At the GGA-PBEsol level, YPd2Sn (space group Fm-3m) (at 5 GPa) shows a N(E) within ~0.2 eV of EF of 0.505 states/eV per atom, a mean carrier speed at the Fermi energy of 5.053 10⁵ m/s, an unscreened plasma energy averaged over polarisation directions of 4.355 eV and a product of resistivity and electron mean free path, averaged over directions of 14.45 10⁻¹⁶ Ω m².
According to r²SCAN, LaYAg2 (space group P4/mmm, tetragonal) has a N(E) within ~0.2 eV of EF of 0.781 states/eV per atom, a mean carrier speed at the Fermi energy of 4.461 10⁵ m/s, an unscreened plasma energy averaged over polarisation directions of 4.620 eV, a Drude plasma frequency for light polarized in the basal plane of 4.867 eV, a free-carrier plasma energy in the c direction of 4.083 eV and a product of resistivity and electron mean free path, averaged over directions of 13.01 10⁻¹⁶ Ω m².
According to r²SCAN, Ti4BN3 (space group Pm-3m, cubic) (at the lattice parameters of Zr4BN3) has a N(E) within ~0.2 eV of EF of 0.472 states/eV per atom.
At the WC level, Hf2TiNi (space group P4mm, tetragonal) shows a N(E) within ~0.2 eV of EF of 0.955 states/eV per atom and a mean carrier speed at the Fermi energy of 2.646 10⁵ m/s.
At the HSE level, Ca2Cu2Sn (space group Cmmm, orthorhombic) (at the lattice parameters of Y2Cu2Sn) shows a N(E) within ~0.2 eV of EF of 0.432 states/eV per atom.
According to r²SCAN, NbWGe (space group P-62m, hexagonal) has a N(E) within ~0.2 eV of EF of 0.347 states/eV per atom.
According to HSE, In2AuAg (space group Fm-3m) (on the lattice of Mg2AuAg) has a N(E) within ~0.2 eV of EF of 0.351 states/eV per atom.
According to vdW-DF3-opt2, Cd3Sn2Se4Te (space group R3m, rhombohedral) has a N(E) within ~0.2 eV of EF of 0.199 states/eV per atom.
According to LDA, alpha-VIr (uniaxial [100] strain of -1.5%) (remark: doubtful: the average over energy may be far from the value at the Fermi level itself, and can even change the other way) has a N(E) within ~0.2 eV of EF of 0.655 states/eV per atom.
According to MS-PBEl, Sc2MoAl5 (space group I4mm) (on the lattice of Sc2MoGa5) has a N(E) within ~0.2 eV of EF of 0.441 states/eV per atom.
At the HSE level, VZrCN (space group R3m, rhombohedral) shows a N(E) within ~0.2 eV of EF of 0.320 states/eV per atom, a mean carrier speed at the Fermi energy of 5.298 10⁵ m/s, a VRH shear modulus G of 186.2 GPa, a VRH-averaged elastic modulus E of 459.1 GPa, an elastic stiffness constant C11 of 519.3 GPa and an elastic stiffness constant C12 of 161.7 GPa.
At the GGA-PBEsol level, TiTaP (space group Pmmn, orthorhombic) shows a N(E) within ~0.2 eV of EF of 0.543 states/eV per atom, a VRH shear modulus G of 84.71 GPa, a VRH-averaged elastic modulus E of 220.5 GPa, an unscreened plasma energy averaged over polarisation directions of 3.458 eV, a product of resistivity and electron mean free path, averaged over directions of 16.14 10⁻¹⁶ Ω m² and a Poisson's ratio νH in the Hill approximation of 0.302.
According to HSE, Co6N (space group P-31m, trigonal) has a N(E) within ~0.2 eV of EF of 0.216 states/eV per atom, a spin polarization near the Fermi level of -44.69 % and a maximum local spin moment of 2.144 Bohr magnetons.
According to HSE, NiPd (space group R-3m, rhombohedral) (at the lattice parameters of NiCu) has a N(E) within ~0.2 eV of EF of 0.386 states/eV per atom, a spin polarization near the Fermi level of -45.09 % and a maximum local spin moment of 1.084 Bohr magnetons.
According to vdW-DF-cx, TlSiTe3 (space group P-31m) has a N(E) within ~0.2 eV of EF of 0.449 states/eV per atom, a VRH shear modulus G of 13.04 GPa, a VRH-averaged elastic modulus E of 34.85 GPa, an elastic stiffness constant C11 of 57.54 GPa, an elastic stiffness constant C12 of 27.27 GPa and an elastic stiffness constant C13 of 24.90 GPa.
At the GGA-PBEsol level, SrMgAg2Si2 (space group P-3m1) shows a N(E) within ~0.2 eV of EF of 0.391 states/eV per atom, a VRH shear modulus G of 36.93 GPa, a VRH-averaged elastic modulus E of 93.98 GPa, an elastic stiffness constant C11 of 152.8 GPa, an elastic stiffness constant C12 of 56.59 GPa and an elastic stiffness constant C13 of 34.82 GPa.
According to HSE, ScAl2Si2 (space group P-3m1) has a N(E) within ~0.2 eV of EF of 0.297 states/eV per atom.
At the HSE03 level, InGa2NSb2 (space group Cm) shows a N(E) within ~0.2 eV of EF of 0.096 states/eV per atom.
According to GGA-PBEsol, SrGa2H2 (space group P-3m1) has a N(E) within ~0.2 eV of EF of 0.048 states/eV per atom, a VRH shear modulus G of 47.09 GPa, a VRH-averaged elastic modulus E of 107.9 GPa, an elastic stiffness constant C11 of 142.1 GPa, an elastic stiffness constant C12 of 27.71 GPa and an elastic stiffness constant C13 of 19.33 GPa.
According to HSE, MnCo2Pb (space group Fm-3m, cubic) has a N(E) within ~0.2 eV of EF of 0.371 states/eV per atom, a spin polarization near the Fermi level of -53.07 % and a maximum local spin moment of 4.275 Bohr magnetons.
According to TPSS, HfAl5 (space group Cmmm) has a N(E) within ~0.2 eV of EF of 0.534 states/eV per atom.
According to r²SCAN+D3(BJ)-ATM, BaAg2Ga3 (space group P6/mmm, hexagonal) (at the lattice parameters of BaAg2Sn3) has a N(E) within ~0.2 eV of EF of 0.487 states/eV per atom.
At the WC level, BaMn2BiAs (space group I4mm, tetragonal) (remark: not the ground state) shows a N(E) within ~0.2 eV of EF of 0.652 states/eV per atom, a spin polarization near the Fermi level of -21.00 % and a maximum local spin moment of 2.162 Bohr magnetons.
At the HISS level, Zr3Te (space group Pm-3m, cubic) (at the lattice parameters of Ti3Te) shows a N(E) within ~0.2 eV of EF of 0.828 states/eV per atom.